Calculated properties

Compound  Space group  Case  Functional  Theoretical direct band gap [eV]
PtK₂P₂  #63  -  DFT-HSE06  1.581
Sc₂CS  #160  ε_biax = -1% in the (0001) plane  r2SCANh  1.372
AlGa₂ScN₄  #65  ε_biax = +2% in the (010) plane  DFT-PBEsol  0.393
AlGa₂P₂As  #119  ε_biax = -1.5% in the (001) plane  DFT-HSE06  2.368
Ca₂SrSSe₂  #71  ε_biax = -2.4% in the (001) plane  GW (G0W0 from r2SCAN)  4.200
LuVN2  P63/mmc  on the lattice of LuNbN2  DFT-HSE06  0.564
Cd₂Mg₂SSe₃  #156  biaxially strained by +2% in the (112̄0) plane, cell otherwise fixed  DFT-HSE06  2.104
ZnMgSiO₄  #74  -  DD-r2SCANH+SOC  6.594
BaHfP2O8  C2/m  +1.5% uniaxial strain along [001]  GAM  4.985
Cu₂MgGeSe₃Te  #8  in the MgCu₂SiSe₃Te lattice  HSEsol+SOC  1.145
TlBa₂CsI₆  #146  -  r2SCAN+D4  4.400
PbMg₂GeN₄  #31  in the Mg₂SnGeN₄ lattice  DFT-HSE06  2.050
CdAgAsS₄  #82  -  DFT-PBEsol  1.262
BaCsAs  #129  -  DFT-HSE06  1.425
Hg2Zn3S5  R3m  -  DFT-HSE06  1.320
CdZnMg₂Te₄  #6  ε_biax = +2.4% in the (001) plane  AM05  1.319